r2SCAN predicts that a V_{Nb} (q = 0) center in TaNbW₆ in #123 (32-atom cell, μ_i = μ_i(pure element)) has a defect formation energy of 4.53 eV.
r²SCAN+D3(BJ)-ATM gives a S_{Hg} (q = 0) center (next to 4 S) in Cd₅Hg₂S₆Se in #44 (28-atom cell, μ_i = μ_i(pure element)) (remark: doubtful: it includes the strain energy of another functional's geometry) a defect formation energy of 1.76 eV.
MACE-MPA-0 (machine-learned potential) predicts that a neutral As vacancy (site 4 of 5) in As5Te7I in P1 (26-atom cell, from the pure elements) (remark: doubtful: it includes the strain energy of another functional's geometry) has a defect formation energy of 0.98 eV.
HSE06 predicts that an Arᵢ (q = 0) center in Cs₂SrCdAs₂ in #115 (48-atom cell, μ_i = μ_i(pure element)) has a defect formation energy of 1.15 eV.
PET-MAD-S 1.6 (machine-learned potential) gives a neutral S vacancy in Y3AsS2 in Immm (30-atom cell, from the pure elements) a defect formation energy of 4.50 eV.
HSE06 predicts that a neutral Sb vacancy in HoPtSb in F-43m (24-atom cell, from the pure elements) (remark: doubtful: it includes the strain energy of another functional's geometry) has a defect formation energy of -7.75 eV.
rMS-RPBEl gives an Oᵢ (q = 0) center in PtNb₂Se₆ in #12 (27-atom cell, μ_i = μ_i(pure element)) (remark: doubtful: it includes the strain energy of another functional's geometry) a defect formation energy of -0.08 eV.
r2SCAN gives an Alᵢ (q = 0) center in HfRh₂Al₅ in #139 (40-atom cell, μ_i = μ_i(pure element)) a defect formation energy of 1.46 eV.
r2SCAN predicts that a Sb_{Ta} (q = 0) center in Ti₂TaSb in #131 (32-atom cell, μ_i = μ_i(pure element)) has a defect formation energy of 0.24 eV.
PBEsol predicts that a neutral Hf interstitial in Hf2Ta2C3 in R3m (28-atom cell, from the pure elements) has a defect formation energy of 8.22 eV.
HSE06 gives a neutral N vacancy (site 2 of 2) in Al4N3P in Cmc21 (48-atom cell, from the pure elements) a defect formation energy of 4.56 eV.
r²SCAN+rVV10 gives a V_{Si} (q = 0) center in CoAlSi in #11 (36-atom cell, μ_i = μ_i(pure element)) (remark: doubtful: it includes the strain energy of another functional's geometry) a defect formation energy of 2.45 eV.